| Compound | Space group | Case | Theory | Remark | Result |
|---|---|---|---|---|---|
| Ti2SiGe | P-6m2 | neutral Ge vacancy defect, 36-atom cell, from the pure elements | BLYP | doubtful: it includes the strain energy of another functional's geometry | formation energy 1.74 eV |
| AgCuIn2S4 (silver copper indium sulfide) | I-4 | neutral In vacancy defect (site 1 of 2), 32-atom cell | GGA-PBE | - | mean outward shift of the defect site's first shell of neighbours -0.097 Å; largest shift of a host atom 0.218 Å |
| intermetallic MgPb3 | P-6m2 | - | PET-OMAD-S (machine-learned potential) | - | formation energy -0.01 eV per atom |
| Zr3CN2 | I4/mmm | (001) surface plane, 7.0 Å film | GGA-PBE | - | mean distance to the nearest neighbour 2.263 Å; distance between the film's outermost nuclei 4.740 Å; shortest distance between two atoms 2.207 Å |
| MnP-type NiGe | - | (001) surface plane, 11.5 Å film | GGA-PBEsol | - | work function 4.45 eV |
| In4P3As | R3m | substitutional Cd impurity at the In site (site 4 of 4), 1 in 16 | PET-OMAD-S (machine-learned potential) | - | substitution energy 0.69 eV |
| tetragonal SnO | - | freestanding sheet, 5 layers | PBE+D3 | - | cleavage energy 0.43 J/m² |
| Al2In2PAs3 | R3m | neutral O in an interstitial position, 32-atom cell | r2SCAN+rVV10 | - | calculated widest gap near the Fermi level 1.227 eV; calculated gap between filled and empty levels 1.227 eV |
| YNbO4 (yttrium niobium oxide) | P2_1 | (100) surface plane, 10.2 Å film | HSE06+D3(BJ)-ATM | - | ionization potential 7.85 eV |
| intermetallic Pd3Cu | I4/mmm | neutral C in an interstitial position, 32-atom cell, Pd-rich | PET-MAD-S 1.6 (machine-learned potential) | - | formation energy 0.94 eV |
| HgZnTe2 | R3m | In substituting for Zn, 1 in 7 | r²SCAN | doubtful | substitution energy 0.61 eV |
| pyrite-type NiS2 | Pa-3 | (001) surface plane, 5.5 Å film | DFT-LDA | doubtful | density of states within about 0.2 eV of the Fermi level 0.474 states/eV per atom |